Computed values

## berndtite (SnS₂) [No. 164], Ru incorporated on the Sn sublattice (RuSn), 1 in 9
HSE06 hybrid DFT results
computed widest gap near the Fermi level: 0.895 eV
computed gap between filled and empty levels: 0.323 eV
net spin moment of the cell: 2 μB
largest spin moment on one atom: 1.465 μB
experimental value: SnS2 (P-3m1): band gap = 2.2 eV (n-type)

## Y₂Te₃ [No. 70]
HSE06 hybrid DFT results
computed widest gap near the Fermi level: 1.282 eV
computed gap between filled and empty levels: 1.282 eV

## Al₃GaIn₃N₇ [No. 8]
DD-RSH-CAM results
computed widest gap near the Fermi level: 2.415 eV
computed gap between filled and empty levels: 2.415 eV

## Sn2Si4C5Ge [P2], neutral Ge-on-Sn antisite, 24-atom cell
HISS+SOC results
computed widest gap near the Fermi level: 1.244 eV
computed gap between filled and empty levels: 1.244 eV